Relaxed structures from a DFT study of these cases:
- dicarbonyl(cyclopentadienyl)cobalt adsorbed on a full inhibitor layer of bis(dimethylamino)dimethylsilane (bound by SiMe2(NMe2)2 + H* → SiC4H12N* + C2H7N; 2.1 per nm²) on amorphous SiO2 with 4.1 OH per nm²
- the reaction [C4H12NSi]* + CoCp(CO)2 → [C4H12NSi]Co(C5H5)(CO)* + CO (CoCp(CO)2 = dicarbonyl(cyclopentadienyl)cobalt) at a full inhibitor layer of bis(dimethylamino)dimethylsilane (bound by SiMe2(NMe2)2 + H* → SiC4H12N* + C2H7N; 2.1 per nm²) on amorphous SiO2 with 4.1 OH per nm²
- the reaction CoCp(CO)2 → Co(C5H5)(CO)* + CO (CoCp(CO)2 = dicarbonyl(cyclopentadienyl)cobalt) at a full inhibitor layer of bis(dimethylamino)dimethylsilane (bound by SiMe2(NMe2)2 + H* → SiC4H12N* + C2H7N; 2.1 per nm²) on amorphous SiO2 with 4.1 OH per nm²
- the reaction O-H* + CoCp(CO)2 → O-Co(CO)2* + CpH (CoCp(CO)2 = dicarbonyl(cyclopentadienyl)cobalt) at a full inhibitor layer of bis(dimethylamino)dimethylsilane (bound by SiMe2(NMe2)2 + H* → SiC4H12N* + C2H7N; 2.1 per nm²) on amorphous SiO2 with 4.1 OH per nm²
- dicarbonyl(cyclopentadienyl)cobalt adsorbed on a full inhibitor layer of bis(dimethylamino)dimethylsilane (bound by SiMe2(NMe2)2 + H* → SiC4H12N* + C2H7N; 2.1 per nm²), less one molecule per cell, on amorphous SiO2 with 4.1 OH per nm²
- the reaction [C4H12NSi]* + CoCp(CO)2 → [C4H12NSi]Co(C5H5)(CO)* + CO (CoCp(CO)2 = dicarbonyl(cyclopentadienyl)cobalt) at a full inhibitor layer of bis(dimethylamino)dimethylsilane (bound by SiMe2(NMe2)2 + H* → SiC4H12N* + C2H7N; 2.1 per nm²), less one molecule per cell, on amorphous SiO2 with 4.1 OH per nm²
- the reaction O-H* + CoCp(CO)2 → O-Co(CO)2* + CpH (CoCp(CO)2 = dicarbonyl(cyclopentadienyl)cobalt) at a full inhibitor layer of bis(dimethylamino)dimethylsilane (bound by SiMe2(NMe2)2 + H* → SiC4H12N* + C2H7N; 2.1 per nm²), less one molecule per cell, on amorphous SiO2 with 4.1 OH per nm²
- the reaction CoCp(CO)2 → Co(C5H5)(CO)* + CO (CoCp(CO)2 = dicarbonyl(cyclopentadienyl)cobalt) at a full inhibitor layer of bis(dimethylamino)dimethylsilane (bound by SiMe2(NMe2)2 + H* → SiC4H12N* + C2H7N; 2.1 per nm²), less one molecule per cell, on amorphous SiO2 with 4.1 OH per nm²

They can include metastable forms and reference structures, such as a clean host or a free molecule. Learned potentials proposed many of the starting structures, and made any amorphous part.

A slab (C19CoH50N3O62Si32), relaxed in r2SCAN+rVV10 with the first 34 atoms held:
167
Lattice="12.0481 0 0 -0.1842 12.0409 0 0 0 30" pbc="T T F"
H 6.495 8.504 6
H 1.397 2.37 6.221
H 5.891 4.253 6.189
H 11.44 11.547 6.235
O 0.269 11.591 6.618
O 0.771 2.226 6.933
O 8.161 3.645 7.092
H 10.633 4.226 7.212
Si 6.606 3.958 7.436
Si 6.571 8.685 7.449
Si 0.771 0.764 7.654
O 7.192 10.182 7.744
H 2.94 4.14 7.884
Si 9.444 3.98 8.027
O 5.941 2.668 8.148
O 7.549 7.546 8.092
O 5.076 8.57 8.086
O 2.237 0.405 8.21
O 6.488 5.182 8.481
O 9.145 0.083 8.704
O 11.695 0.874 8.784
O 9.067 5.368 8.81
O 3.884 10.753 8.875
O 9.703 2.679 8.951
Si 7.654 6.183 8.968
Si 7.948 10.878 9.001
Si 3.326 0.06 9.346
Si 10.2 1.178 9.301
Si 4.285 9.267 9.312
O 8.806 9.659 9.647
O 2.968 8.441 9.835
O 6.863 11.426 10.101
O 5.329 9.28 10.562
O 2.308 11.819 10.685
Si 3.006 4.293 9.334
O 3.012 5.89 9.463
O 4.473 1.161 9.661
Si 5.364 2.515 9.666
O 4.375 3.74 9.991
O 1.793 3.603 10.165
O 7.309 6.46 10.518
Si 2.854 7.021 10.573
O 6.538 2.63 10.791
O 10.345 1.098 10.905
Si 9.19 9.47 11.214
O 1.418 6.797 11.289
O 10.677 10.005 11.451
O 11.732 3.254 11.594
O 4.143 7.032 11.573
Si 1.298 3.315 11.686
O 9.008 7.962 11.741
Si 7.097 11.49 11.704
O 9.044 3.159 11.819
Si 4.982 8.395 11.913
O 7.96 0.857 12.027
Si 10.455 2.337 11.959
Si 7.601 2.429 12.002
Si 7.676 7.062 11.966
Si 2.001 0.296 12.13
O 8.154 10.343 12.108
O 1.983 1.929 12.226
O 0.304 11.845 12.322
O 6.412 7.946 12.524
O 1.693 4.581 12.655
Si 1.157 6.123 12.746
Si 11.436 10.599 12.745
O 5.849 11.34 12.725
O 3.997 9.249 12.865
O 7.991 5.912 13.034
O 0.326 9.377 13.234
O 11.679 6.167 13.295
O 2.726 11.607 13.26
O 10.743 1.768 13.438
O 7.036 2.735 13.493
H 4.783 5.997 13.681
O 1.919 7.164 13.755
O 10.352 11.179 13.818
Si 3.354 10.272 13.945
H 5.073 4.311 14.094
Si 1.134 8.495 14.326
H 7.849 10.166 14.28
Si 5.926 11.299 14.378
Si 10.259 0.626 14.469
C 4.717 5.267 14.488
Si 8.505 5.75 14.569
O 8.694 0.922 14.745
H 3.658 5.163 14.733
Si 7.358 1.843 14.84
O 9.178 4.299 14.775
Si 11.266 6.537 14.85
O 9.682 6.845 14.857
O 2.289 9.475 14.879
O 7.114 10.33 14.881
O 4.532 10.718 14.94
O 6.159 0.762 14.962
O 0.005 7.908 15.325
H 8.777 3.776 15.494
O 7.291 6.028 15.585
O 11.751 5.36 15.814
O 11.055 0.688 15.864
Si 5.706 5.809 15.951
H 4.994 8.159 15.955
H 1.599 0.801 16.107
H 10.28 9.489 16.145
O 7.473 2.759 16.151
H 4.14 3.344 16.226
H 6.749 3.441 16.47
H 2.599 11.579 16.484
H 8.91 10.491 16.633
C 5.144 7.397 16.726
C 1.893 0.059 16.85
H 1.578 3.218 16.753
H 2.291 6.178 16.941
C 9.922 10.18 16.909
H 12.001 2.642 17.072
N 5.719 4.45 17.085
N 0.64 11.141 17.061
Si 11.041 11.649 17.113
H 4.959 0.144 17.168
C 4.518 3.617 17.212
H 4.21 7.294 17.283
H 7.623 0.274 17.435
C 0.727 3.321 17.43
Si 0.157 5.077 17.384
H 5.911 7.781 17.404
H 1.931 9.562 17.538
H 4.776 2.698 17.746
H 9.368 6.655 17.734
H 2.179 0.593 17.773
H 3.72 4.12 17.771
C 1.558 6.244 17.75
H 1.239 7.285 17.808
H 9.832 9.626 17.848
C 1.048 10.068 17.946
C 5.36 11.727 17.948
H 0.251 9.328 18.04
H 9.194 4.08 18.1
H 10.921 7.41 18.1
C 6.757 11.788 18.083
H 7.154 5.396 18.307
H 1.052 3.007 18.424
C 6.28 4.752 18.408
N 10.886 5.338 18.448
C 10.227 6.631 18.424
H 9.791 0.963 18.635
C 10.776 0.492 18.693
H 2.055 5.987 18.688
C 9.988 4.267 18.841
H 6.592 3.825 18.897
H 11.5 1.266 18.951
H 10.537 3.338 18.984
H 1.303 10.423 18.959
H 5.546 5.253 19.052
C 4.845 10.968 19.057
H 3.8 10.765 19.239
C 7.11 11.072 19.28
H 9.863 6.9 19.423
H 10.572 11.821 19.523
H 8.112 10.965 19.668
Co 6.035 0.581 19.77
H 9.502 4.511 19.792
C 5.93 10.53 19.858
C 4.696 1.541 20.243
C 7.17 1.612 20.539
O 3.797 2.199 20.535
H 5.868 9.937 20.756
O 7.931 2.311 21.047

A slab (C19CoH50N3O62Si32), relaxed in r2SCAN+rVV10 with the first 34 atoms held:
167
Lattice="12.0481 0 0 -0.1842 12.0409 0 0 0 30" pbc="T T F"
H 6.495 8.504 6
H 1.397 2.37 6.221
H 5.891 4.253 6.189
H 11.44 11.547 6.235
O 0.269 11.591 6.618
O 0.771 2.226 6.933
O 8.161 3.645 7.092
H 10.633 4.226 7.212
Si 6.606 3.958 7.436
Si 6.571 8.685 7.449
Si 0.771 0.764 7.654
O 7.192 10.182 7.744
H 2.94 4.14 7.884
Si 9.444 3.98 8.027
O 5.941 2.668 8.148
O 7.549 7.546 8.092
O 5.076 8.57 8.086
O 2.237 0.405 8.21
O 6.488 5.182 8.481
O 9.145 0.083 8.704
O 11.695 0.874 8.784
O 9.067 5.368 8.81
O 3.884 10.753 8.875
O 9.703 2.679 8.951
Si 7.654 6.183 8.968
Si 7.948 10.878 9.001
Si 3.326 0.06 9.346
Si 10.2 1.178 9.301
Si 4.285 9.267 9.312
O 8.806 9.659 9.647
O 2.968 8.441 9.835
O 6.863 11.426 10.101
O 5.329 9.28 10.562
O 2.308 11.819 10.685
Si 3.008 4.293 9.334
O 3.012 5.89 9.466
O 4.473 1.162 9.66
Si 5.364 2.515 9.666
O 4.378 3.742 9.991
O 1.797 3.602 10.166
O 7.308 6.461 10.517
Si 2.851 7.022 10.574
O 6.536 2.625 10.796
O 10.347 1.099 10.904
Si 9.187 9.472 11.215
O 1.415 6.797 11.29
O 10.672 10.011 11.452
O 11.732 3.256 11.587
O 4.14 7.033 11.575
Si 1.298 3.314 11.685
O 9.008 7.964 11.742
Si 7.097 11.493 11.703
O 9.045 3.161 11.815
Si 4.982 8.395 11.915
O 7.97 0.855 12.025
Si 10.456 2.339 11.955
Si 7.605 2.425 12.002
Si 7.677 7.06 11.964
Si 2.003 0.296 12.132
O 8.146 10.34 12.109
O 1.984 1.93 12.227
O 0.307 11.845 12.324
O 6.41 7.939 12.526
O 1.687 4.582 12.655
Si 1.151 6.124 12.748
Si 11.436 10.601 12.746
O 5.843 11.359 12.719
O 4.003 9.252 12.87
O 8 5.905 13.025
O 0.323 9.375 13.228
O 11.673 6.166 13.298
O 2.732 11.606 13.259
O 10.745 1.774 13.434
O 7.045 2.724 13.497
H 4.858 5.811 13.521
O 1.915 7.163 13.758
O 10.351 11.185 13.816
H 5.108 4.151 14.046
Si 3.354 10.272 13.952
Si 1.13 8.497 14.325
H 7.859 10.191 14.273
C 4.751 5.132 14.367
Si 5.918 11.307 14.37
Si 10.271 0.633 14.471
H 3.681 5.058 14.578
Si 8.505 5.734 14.561
O 8.707 0.927 14.755
Si 7.368 1.838 14.848
O 9.184 4.284 14.76
Si 11.262 6.538 14.853
O 9.672 6.834 14.868
O 2.285 9.476 14.878
O 7.103 10.321 14.856
O 4.535 10.718 14.943
O 6.169 0.758 14.977
O -0.002 7.912 15.322
H 8.806 3.774 15.498
O 7.274 5.987 15.565
O 11.754 5.367 15.817
Si 5.668 5.761 15.841
H 5.332 8.173 15.768
O 11.083 0.704 15.852
H 1.633 0.802 16.031
H 10.327 9.496 16.125
O 7.459 2.759 16.162
H 4.114 3.294 16.202
H 6.735 3.437 16.453
C 5.045 7.387 16.473
H 2.65 11.63 16.52
H 3.96 7.425 16.59
H 8.965 10.526 16.587
C 1.921 0.111 16.826
H 1.528 3.223 16.787
C 9.964 10.193 16.879
N 5.65 4.468 17.049
H 11.947 2.654 17.074
H 2.31 6.093 17.088
N 0.677 11.184 17.061
Si 11.075 11.665 17.106
C 4.466 3.614 17.183
H 6.558 9.966 17.171
Si 0.116 5.09 17.402
H 5.491 7.64 17.438
C 0.667 3.329 17.452
H 1.975 9.61 17.543
H 6.439 0.564 17.569
H 2.17 0.7 17.722
H 3.647 4.121 17.706
H 4.723 2.716 17.755
C 1.511 6.243 17.819
H 9.42 6.83 17.779
H 1.237 7.297 17.776
H 9.844 9.648 17.82
H 9.038 4.314 17.893
C 1.101 10.125 17.958
H 0.303 9.389 18.079
C 6.686 10.492 18.103
H 7.021 5.516 18.259
H 10.994 7.448 18.294
C 6.531 11.872 18.311
H 0.972 3.003 18.448
C 6.17 4.843 18.368
N 10.816 5.359 18.433
C 10.238 6.689 18.503
H 9.739 0.919 18.563
C 10.74 0.49 18.674
H 10.293 3.34 18.673
C 9.827 4.324 18.661
H 1.921 6.044 18.812
H 6.512 3.951 18.903
H 11.427 1.283 18.971
H 5.403 5.338 18.977
H 1.379 10.495 18.957
C 7.032 9.896 19.366
H 9.837 6.885 19.506
H 7.199 8.842 19.532
Co 5.201 10.818 19.541
H 10.509 11.809 19.495
H 9.338 4.475 19.632
C 4.217 9.417 19.604
C 6.959 0.092 19.706
O 3.571 8.464 19.658
C 3.92 11.864 19.988
H 6.896 1.059 20.181
O 3.25 0.531 20.295
C 7.127 10.917 20.348
H 7.378 10.787 21.387

A slab (C19CoH50N3O62Si32), relaxed in r2SCAN+rVV10 with the first 34 atoms held:
167
Lattice="12.0481 0 0 -0.1842 12.0409 0 0 0 30" pbc="T T F"
H 6.495 8.504 6
H 1.397 2.37 6.221
H 5.891 4.253 6.189
H 11.44 11.547 6.236
O 0.269 11.591 6.618
O 0.771 2.226 6.933
O 8.161 3.645 7.092
H 10.633 4.226 7.212
Si 6.606 3.958 7.436
Si 6.571 8.685 7.449
Si 0.771 0.764 7.654
O 7.192 10.182 7.744
H 2.94 4.14 7.884
Si 9.444 3.98 8.027
O 5.941 2.668 8.148
O 7.549 7.546 8.092
O 5.076 8.57 8.086
O 2.237 0.405 8.21
O 6.488 5.182 8.481
O 9.145 0.083 8.704
O 11.695 0.874 8.784
O 9.067 5.368 8.81
O 3.884 10.753 8.875
O 9.703 2.679 8.951
Si 7.654 6.183 8.968
Si 7.948 10.878 9.001
Si 3.326 0.06 9.346
Si 10.2 1.178 9.301
Si 4.285 9.267 9.312
O 8.806 9.659 9.647
O 2.968 8.441 9.835
O 6.863 11.426 10.101
O 5.329 9.28 10.562
O 2.308 11.819 10.685
Si 3.004 4.293 9.335
O 3.007 5.89 9.465
O 4.473 1.162 9.661
Si 5.363 2.516 9.665
O 4.374 3.741 9.991
O 1.793 3.603 10.169
O 7.311 6.461 10.518
Si 2.853 7.022 10.574
O 6.536 2.631 10.792
O 10.344 1.096 10.905
Si 9.192 9.472 11.213
O 1.419 6.8 11.293
O 10.68 10.007 11.449
O 11.731 3.25 11.596
O 4.145 7.03 11.571
Si 1.296 3.314 11.689
O 9.011 7.965 11.741
Si 7.098 11.488 11.704
O 9.045 3.156 11.818
Si 4.984 8.393 11.913
O 7.959 0.856 12.026
Si 10.454 2.333 11.96
Si 7.601 2.428 12.001
Si 7.679 7.063 11.965
Si 2.002 0.296 12.131
O 8.158 10.345 12.107
O 1.984 1.93 12.229
O 0.306 11.845 12.326
O 6.413 7.943 12.524
O 1.682 4.583 12.659
Si 1.15 6.127 12.75
Si 11.44 10.596 12.745
O 5.849 11.338 12.724
O 3.998 9.246 12.865
O 8.002 5.914 13.03
O 0.33 9.374 13.229
O 11.67 6.182 13.294
O 2.731 11.604 13.258
O 10.743 1.761 13.439
O 7.037 2.733 13.492
H 4.83 5.909 13.614
O 1.916 7.161 13.762
O 10.355 11.171 13.822
Si 3.355 10.268 13.945
H 5.085 4.231 14.075
Si 1.132 8.496 14.328
H 7.875 10.196 14.32
C 4.737 5.202 14.439
Si 5.926 11.297 14.376
Si 10.26 0.618 14.47
Si 8.514 5.733 14.562
O 8.695 0.915 14.742
O 9.197 4.278 14.729
H 3.672 5.122 14.668
Si 7.361 1.838 14.837
Si 11.268 6.543 14.855
O 9.68 6.83 14.884
O 2.289 9.474 14.879
O 7.105 10.321 14.885
O 4.533 10.716 14.939
O 6.158 0.761 14.957
O -0.001 7.918 15.329
H 8.837 3.769 15.476
O 7.296 5.975 15.58
O 11.775 5.363 15.799
O 11.052 0.685 15.866
Si 5.699 5.773 15.909
H 5.347 8.186 15.874
H 1.646 0.697 16.127
O 7.476 2.75 16.152
H 4.166 3.287 16.192
H 10.122 9.547 16.222
H 1.685 3.27 16.351
H 6.76 3.433 16.463
H 2.58 11.424 16.525
C 5.124 7.396 16.598
H 0.143 2.551 16.763
H 4.053 7.423 16.802
H 8.824 10.613 16.775
C 1.708 11.984 16.875
C 9.832 10.254 17.002
H 4.967 0.047 17.117
C 0.904 3.246 17.117
N 5.692 4.447 17.076
N 0.593 11.07 17.063
Si 11.026 11.67 17.142
C 4.516 3.577 17.183
H 2.381 6.056 17.165
Si 0.224 4.95 17.324
H 5.655 7.653 17.518
H 1.817 9.435 17.519
H 10.124 3.235 17.599
H 9.037 4.63 17.592
H 7.486 0.744 17.717
H 4.79 2.668 17.729
H 3.693 4.057 17.724
H 2.181 0.462 17.803
H 1.207 7.184 17.822
C 1.541 6.147 17.858
H 9.763 9.703 17.945
C 0.952 9.966 17.933
C 5.363 11.726 17.949
H 1.341 2.853 18.037
H 0.128 9.253 18.006
C 9.821 4.117 18.166
C 6.87 0.044 18.261
H 7.051 5.464 18.331
C 6.215 4.767 18.41
N 10.955 4.986 18.422
H 9.84 6.798 18.517
C 10.853 0.591 18.698
H 9.836 0.992 18.699
H 11.538 1.428 18.845
H 6.572 3.856 18.898
H 1.909 5.931 18.864
H 5.443 5.217 19.046
H 1.217 10.294 18.953
H 3.912 10.374 18.997
C 4.9 10.809 18.96
H 9.371 3.773 19.107
C 10.555 6.201 19.107
H 11.422 6.825 19.325
C 7.04 11.404 19.477
H 10.765 11.974 19.567
Co 5.6 0.565 19.837
C 5.95 10.582 19.882
H 7.985 11.497 19.991
C 4.05 1.249 20.075
H 10.072 5.956 20.06
O 3.011 1.725 20.223
H 5.916 9.946 20.751
C 6.357 1.715 20.854
O 6.864 2.503 21.524

A slab (C12H45N3O60Si32), relaxed in r2SCAN+rVV10 with the first 34 atoms held:
152
Lattice="12.0481 0 0 -0.1842 12.0409 0 0 0 27.5" pbc="T T F"
H 6.495 8.504 6
H 1.397 2.37 6.221
H 5.891 4.253 6.189
H 11.44 11.547 6.235
O 0.269 11.591 6.618
O 0.771 2.226 6.933
O 8.161 3.645 7.092
H 10.633 4.226 7.212
Si 6.606 3.958 7.436
Si 6.571 8.685 7.449
Si 0.771 0.764 7.654
O 7.192 10.182 7.743
H 2.94 4.14 7.884
Si 9.444 3.98 8.027
O 5.941 2.668 8.148
O 7.549 7.546 8.092
O 5.076 8.57 8.086
O 2.237 0.405 8.21
O 6.488 5.182 8.481
O 9.145 0.083 8.704
O 11.695 0.874 8.784
O 9.067 5.368 8.81
O 3.884 10.753 8.875
O 9.703 2.679 8.951
Si 7.654 6.183 8.968
Si 7.948 10.878 9
Si 3.326 0.06 9.347
Si 10.2 1.178 9.301
Si 4.285 9.267 9.312
O 8.806 9.659 9.647
O 2.968 8.441 9.835
O 6.863 11.426 10.101
O 5.329 9.28 10.562
O 2.308 11.819 10.685
Si 3.013 4.302 9.333
O 2.989 5.896 9.485
O 4.473 1.167 9.663
Si 5.364 2.519 9.664
O 4.386 3.753 9.988
O 1.806 3.592 10.151
O 7.316 6.467 10.519
Si 2.835 7.029 10.597
O 6.561 2.644 10.771
O 10.351 1.083 10.901
Si 9.196 9.492 11.221
O 1.404 6.793 11.336
O 10.666 10.052 11.504
O 11.76 3.253 11.571
O 4.13 7.038 11.59
Si 1.331 3.312 11.677
O 9.015 7.979 11.737
Si 7.096 11.497 11.704
O 9.081 3.163 11.844
Si 10.5 2.318 11.935
Si 4.968 8.405 11.919
O 7.97 0.867 12.009
Si 7.61 2.431 11.987
Si 7.667 7.099 11.959
Si 2.025 0.296 12.142
O 8.159 10.361 12.11
O 2.011 1.929 12.21
O 0.325 11.857 12.349
O 6.409 7.979 12.513
O 1.736 4.57 12.649
O 5.855 11.359 12.725
Si 1.188 6.103 12.804
Si 11.44 10.633 12.801
O 3.99 9.261 12.868
O 7.953 5.966 13.049
O 0.311 9.386 13.267
O 2.774 11.619 13.253
O 10.77 1.797 13.424
O 7.071 2.784 13.47
O 11.747 6.047 13.462
H 9.337 3.912 13.584
H 4.87 5.438 13.84
O 1.95 7.184 13.768
O 10.401 11.243 13.912
Si 3.383 10.292 13.964
Si 1.155 8.507 14.337
H 7.98 10.358 14.364
Si 5.959 11.33 14.383
Si 10.284 0.711 14.523
O 9.318 4.266 14.484
Si 8.552 5.701 14.534
O 8.714 1.006 14.743
H 2.394 2.648 14.746
Si 7.361 1.904 14.841
H 4.916 3.947 14.777
C 4.714 5.018 14.838
O 6.184 0.8 14.933
O 9.678 6.821 14.91
O 2.294 9.51 14.887
O 7.169 10.388 14.88
O 4.58 10.718 14.941
Si 11.273 6.53 14.971
H 0.655 2.742 15.083
H 3.659 5.152 15.089
H 5.797 8.124 15.055
O 0.037 7.91 15.343
C 1.629 2.506 15.517
O 7.403 5.644 15.648
H 3.76 1.013 15.837
O 11.033 0.921 15.911
N 1.669 1.133 16.003
C 5.528 7.722 16.033
H 7.532 3.732 16.119
O 11.641 5.468 16.12
Si 5.79 5.891 16.073
O 7.247 2.809 16.155
H 4.478 7.963 16.221
H 11.861 10.225 16.176
H 1.827 3.24 16.314
C 2.974 0.833 16.575
H 9.859 3.762 16.736
H 6.13 8.265 16.763
Si 0.287 0.542 16.853
H 2.854 11.828 16.875
H 4.465 3.554 17.049
C 0.145 10.744 17.074
H 1.127 10.355 17.348
H 3.202 1.458 17.455
N 5.535 5.261 17.638
H 2.119 6.209 17.665
C 9.699 3.799 17.811
Si 11.758 5.67 17.767
H 10.11 7.535 17.796
C 4.931 3.978 17.937
H 11.495 10.473 17.871
H 8.764 4.345 18.016
H 11.751 8.154 17.985
H 1.871 4.525 18.134
H 9.556 2.769 18.157
H 5.672 3.254 18.3
C 1.496 5.541 18.267
C 11.082 7.338 18.257
H -0.03 2.435 18.421
C 0.069 1.349 18.507
N 10.845 4.396 18.468
H 6.623 6.816 18.547
H 4.157 4.092 18.707
C 6.134 5.876 18.807
H 11.233 0.966 19.022
H 0.936 1.131 19.139
H 6.888 5.22 19.264
H 1.645 5.818 19.314
H 10.941 7.364 19.341
H 5.375 6.09 19.571
C 10.748 4.349 19.914
H 10.69 3.311 20.26
H 9.858 4.877 20.291
H 11.628 4.801 20.378

A slab (C19CoH50N3O62Si32), relaxed in r2SCAN+rVV10 with the first 34 atoms held:
167
Lattice="12.0481 0 0 -0.1842 12.0409 0 0 0 30" pbc="T T F"
H 6.495 8.504 6
H 1.397 2.37 6.221
H 5.891 4.253 6.189
H 11.44 11.547 6.235
O 0.269 11.591 6.618
O 0.771 2.226 6.933
O 8.161 3.645 7.092
H 10.633 4.226 7.212
Si 6.606 3.958 7.436
Si 6.571 8.685 7.449
Si 0.771 0.764 7.654
O 7.192 10.182 7.744
H 2.94 4.14 7.884
Si 9.444 3.98 8.027
O 5.941 2.668 8.148
O 7.549 7.546 8.092
O 5.076 8.57 8.086
O 2.237 0.405 8.21
O 6.488 5.182 8.481
O 9.145 0.083 8.704
O 11.695 0.874 8.784
O 9.067 5.368 8.81
O 3.884 10.753 8.875
O 9.703 2.679 8.951
Si 7.654 6.183 8.968
Si 7.948 10.878 9.001
Si 3.326 0.06 9.346
Si 10.2 1.178 9.301
Si 4.285 9.267 9.312
O 8.806 9.659 9.647
O 2.968 8.441 9.835
O 6.863 11.426 10.101
O 5.329 9.28 10.562
O 2.308 11.819 10.685
Si 3.018 4.321 9.33
O 3.043 5.911 9.501
O 4.476 1.161 9.664
Si 5.362 2.516 9.663
O 4.37 3.737 9.993
O 1.778 3.657 10.135
O 7.308 6.472 10.516
Si 2.848 7.04 10.611
O 6.547 2.659 10.78
O 10.34 1.081 10.899
Si 9.21 9.484 11.209
O 1.404 6.797 11.321
O 10.694 10.032 11.441
O 11.737 3.268 11.549
O 4.113 7.078 11.641
Si 1.305 3.345 11.651
O 9.028 7.97 11.725
Si 7.108 11.467 11.732
O 9.074 3.169 11.828
Si 10.486 2.326 11.918
Si 4.972 8.444 11.942
O 7.951 0.864 11.997
Si 7.612 2.426 11.978
Si 7.671 7.109 11.95
Si 1.991 0.333 12.106
O 8.206 10.364 12.1
O 2.001 1.963 12.153
O 0.283 11.913 12.27
O 6.416 7.988 12.515
O 1.687 4.583 12.66
Si 11.467 10.638 12.718
Si 1.147 6.121 12.784
O 5.938 11.282 12.834
O 3.991 9.331 12.871
O 7.983 5.957 13.022
O 0.399 9.422 13.14
O 2.685 11.663 13.258
O 10.756 1.802 13.409
O 11.684 6.103 13.4
O 7.13 2.78 13.481
H 9.304 3.845 13.702
H 5.118 4.539 13.75
O 1.904 7.18 13.777
O 10.465 11.21 13.873
Si 3.337 10.349 13.957
Si 1.136 8.543 14.282
Si 10.308 0.66 14.47
Si 8.511 5.707 14.53
H 4.539 7.279 14.45
Si 5.955 11.31 14.512
H 2.545 2.118 14.608
O 9.286 4.27 14.569
O 8.741 0.931 14.725
Si 7.407 1.859 14.823
H 0.799 2.4 14.76
C 4.789 4.428 14.786
H 3.719 4.655 14.812
O 6.167 0.848 14.943
Si 11.26 6.581 14.924
O 2.262 9.529 14.875
O 9.652 6.791 14.967
O 4.455 10.861 14.966
H 4.917 3.384 15.068
O -0.064 8.024 15.24
O 7.027 10.413 15.238
C 1.738 2.344 15.311
H 5.702 8.16 15.44
C 4.969 7.35 15.451
O 7.299 5.727 15.576
H 9.047 9.527 15.553
H 1.939 3.339 15.727
O 11.103 0.878 15.841
Si 5.644 5.669 15.864
O 11.817 5.556 16.035
H 8.032 3.505 16.126
H 4.143 7.622 16.11
O 7.419 2.764 16.159
H 3.745 0.952 16.319
N 1.674 1.315 16.33
H -0.032 10.271 16.39
C 9.171 9.412 16.628
H 10.157 8.962 16.815
H 7.693 7.68 16.884
Si 0.24 0.625 16.958
C 2.935 1.15 17.03
H 9.982 3.971 17.066
H 9.389 11.651 17.127
Co 6.889 10.406 17.241
H 5.168 3.248 17.309
C 8.049 8.629 17.259
C 0.294 10.846 17.258
H 1.338 10.582 17.437
C 8.949 10.699 17.381
N 5.356 5.327 17.522
H 1.585 7.603 17.544
C 5.232 9.857 17.516
H 3.203 2.044 17.609
H 2.89 0.305 17.723
H 1.158 3.44 17.743
H 2.324 4.767 17.664
Si 0.047 5.691 17.669
C 6.337 12.005 17.725
H 8.64 4.912 17.757
O 4.166 9.58 17.821
C 9.621 4.46 17.974
H -0.004 8.168 18.043
C 5.321 3.992 18.085
C 1.366 4.451 18.092
H 5.545 7.329 18.097
H 11.757 10.506 18.116
O 6.156 0.935 18.202
C 0.716 7.357 18.159
H 11.373 2.42 18.445
N 10.561 5.47 18.413
C 5.551 6.333 18.538
C 11.666 1.377 18.552
H 6.258 3.736 18.599
C 7.781 9.124 18.553
C 8.355 10.425 18.638
H 9.459 3.686 18.736
H 4.504 3.911 18.814
H 10.801 0.821 18.926
H 6.505 6.199 19.076
H 1.491 4.409 19.178
H 1.056 7.344 19.199
H 0.395 1.327 19.321
H 4.746 6.294 19.285
H 7.201 8.638 19.325
H 9.158 6.574 19.519
H 8.295 11.092 19.487
C 10.15 6.115 19.639
H 10.849 6.902 19.92
H 10.08 5.405 20.476
